DFT results

compound	symmetry	functional	formation energy [eV per atom]
TlRuO4	#13	DFT (r2SCAN)	-0.93